Calculated properties

Calculations on zinc phosphorus triselenide [#148] with a calculation of effective masses (r²SCAN on HSE06+D3's structure, without spin-orbit coupling) yield an electron effective mass in the heaviest direction of 0.81 mₑ, a vertical energy gap from the conduction band edge to the next band up of 0.81 eV, a DOS effective mass md* for holes of 3.31 mₑ, a separation ΔE between the top valence band and the next lower band at the hole band edge of 0.62 eV and a minimum VB1–VB2 splitting over states near the VBM of 0.35 eV.
Calculations on Ba2Mn2SbAsF2 [#129] with DFT (r2SCAN) (remark: or more) yield an electron effective mass in the heaviest direction of 50 mₑ and a largest principal effective mass of holes of 50 mₑ.